Computed values

excess fluorine atom in a-Ta50C25N25, in one cell, at the highest saddle of the easiest endless path, with nearby atoms Ta 2.10, Ta 2.19, Ta 2.24, C 2.36, Ta 2.40, Ta 2.57 Å away, without zero-point energy
functional: DFT (r2SCAN)
remark: not checked against measurements; the glass itself settled at a site, which makes this unsure; a most stable site has a host atom moved to another place, and a lower one may have been missed; for H in metallic glasses such barriers are mostly above the measured ones; a learned potential made the glass
activation energy for diffusion: 2.60 eV

excess hydrogen atom in a-W36Si14N50, single-cell result, rate-determining transition state of the easiest path percolating through the periodic cell, local environment W 1.68, N 1.89, N 2.15 Å, without zero-point energy
functional: PBEsol on rescaled r2SCAN geometries
remark: not checked against measurements; a site's energy may be too low, if the glass itself settled; for H in metallic glasses such barriers are mostly above the measured ones; a learned potential made the glass
activation energy for diffusion: 1.96 eV

excess sulfur atom in a-TiSi, averaged over supercells, no ZPE correction
functional: PBEsol on rescaled r2SCAN geometries
remark: not checked against measurements; a site's energy may be too low, if the glass itself settled; a most stable site has a host atom moved to another place, and a lower one may have been missed; one hop may have a higher saddle; an unconverged hop may be higher; for H in metallic glasses such barriers are mostly above the measured ones; a learned potential made the glass
activation energy for diffusion: 2.80 eV

excess sulfur atom in a-Ti35Al15N50, in one cell, at the highest saddle of the easiest endless path, with nearby atoms Al 2.25, Al 2.33, Ti 2.34, Ti 2.58, Ti 2.79 Å away, without zero-point energy
functional: RPBE on rescaled r2SCAN geometries
remark: not checked against measurements; the glass itself settled at a site, which makes this unsure; a site's energy may be too low, if the glass itself settled; a most stable site has a host atom moved to another place, and a lower one may have been missed; one hop may have a higher saddle; for H in metallic glasses such barriers are mostly above the measured ones; a learned potential made the glass
activation energy for diffusion: 3.62 eV